[HSE06] CsMn(NO2)3 (R3): calculated band gap = 4.06 eV
[r²SCAN] tetragonal Ga₈IrSc₂ (No. 123): elastic stiffness constant C11 = 172 GPa, elastic stiffness constant C12 = 42.3 GPa, elastic stiffness constant C13 = 67.1 GPa, elastic stiffness constant C33 = 172 GPa, elastic stiffness constant C44 = 41.3 GPa, elastic stiffness constant C66 = 27.4 GPa